{"formula": "CdAg2SiSSe3", "sg": "Cm, No. 8", "case": "+2% (001) biaxial strain", "xc": "SevenNet-0 (machine-learned potential)", "volume [Å³ per atom]": 25.9}